Computed values

B2GP-PLYP-D3(BJ)//ωB97X-D3(BJ) predicts that the reaction AsI₂(g) + e⁻ → AsI⁺(g) + I⁻(g) + e⁻ (remark: not checked against measurements) has a thermochemical threshold energy at 0 K of 7.43 eV. ωB97M-V//ωB97X-D3(BJ) gives the gas-phase ion-pair formation e⁻ + PHF2 → PHF⁺ + F⁻ + e⁻ (remark: not checked against measurements) a thermochemical threshold energy at 0 K of 11.14 eV. ωB97M-V//ωB97X-D3(BJ) predicts that the gas-phase dissociative ionization e⁻ + GaH3(SMe2) → GaH3⁺ (as loosely held pieces) + Me2S + 2 e⁻ (remark: not checked against measurements) has a thermochemical threshold energy at 0 K of 10.96 eV. CCSD(T)//ωB97X-D3(BJ) gives the gas-phase dissociative ionization e⁻ + Si(O)MeF → SiMeF + O⁺ + 2 e⁻ (remark: not checked against measurements) a thermochemical threshold energy at 0 K of 19.70 eV. r2SCAN-D4//ωB97X-D3(BJ) gives the electron-attachment-induced cleavage of vapor-phase HfOCl₂ into neutral HfCl₂ and the atomic oxygen anion (remark: not checked against measurements) a thermochemical threshold energy at 0 K of 5.96 eV. PBE0-D3(BJ)//ωB97X-D3(BJ) gives the gas-phase dissociative ionization e⁻ + Ga(C5Me5)Me → GaMe + C5Me5⁺ + 2 e⁻ (remark: not checked against measurements) a thermochemical threshold energy at 0 K of 7.80 eV. ωB97M-V//ωB97X-D3(BJ) predicts that the gas-phase dissociative electron attachment e⁻ + MoCl4(NH2) → MoCl4 + NH2⁻ (remark: not checked against measurements) has a thermochemical threshold energy at 0 K of 1.37 eV. B2GP-PLYP-D3(BJ)//ωB97X-D3(BJ) gives Br⁺ fragment ion production via e⁻ + SnBrI₃ → SnI₃ + Br⁺ + 2e⁻ in the gas phase (remark: not checked against measurements) a thermochemical threshold energy at 0 K of 14.51 eV. ωB97M-V//ωB97X-D3(BJ) gives the gas-phase dissociative electron attachment e⁻ + AlH2(NEtMe) → AlH(NEtMe)⁻ + H (remark: not checked against measurements) a thermochemical threshold energy at 0 K of 2.57 eV. PBE0-D3(BJ)//ωB97X-D3(BJ) gives the gas-phase ion-pair formation e⁻ + LaCl3(SMe2) → LaCl3⁻ + Me2S⁺ + e⁻ (remark: not checked against measurements) a thermochemical threshold energy at 0 K of 8.09 eV. B2GP-PLYP-D3(BJ)//ωB97X-D3(BJ) predicts that the gas-phase dissociative electron attachment e⁻ + InH2(OSiMe3) → InH2 + OSiMe3⁻ (remark: not checked against measurements) has a thermochemical threshold energy at 0 K of 1.29 eV. PBE0-D3(BJ)//ωB97X-D3(BJ) predicts that the gas-phase dissociative ionization e⁻ + PH(SiH3) → P(SiH3)⁺ (rearranged) + H + 2 e⁻ (remark: not checked against measurements) has a thermochemical threshold energy at 0 K of 11.21 eV. PBE0-D3(BJ)//ωB97X-D3(BJ) gives the gas-phase dissociative electron attachment e⁻ + AsH2(OSiMe3) → AsH(OSiMe3)⁻ + H (remark: not checked against measurements) a thermochemical threshold energy at 0 K of 1.76 eV. CCSD(T)//ωB97X-D3(BJ) gives gas-phase negative ion formation via e⁻ + SeOBr → SeO⁻ + Br (remark: not checked against measurements) a thermochemical threshold energy at 0 K of 0.32 eV. r2SCAN-D4//ωB97X-D3(BJ) gives the gas-phase dissociative ionization e⁻ + Co(EtCp)H → CoH + EtCp⁺ + 2 e⁻ (remark: not checked against measurements; a ground state's spin is unsure) a thermochemical threshold energy at 0 K of 10.95 eV. PBE0-D3(BJ)//ωB97X-D3(BJ) gives the gas-phase ion-pair formation e⁻ + GeCl2(NMe3) → GeCl(NMe3)⁺ + Cl⁻ + e⁻ (remark: not checked against measurements) a thermochemical threshold energy at 0 K of 6.63 eV.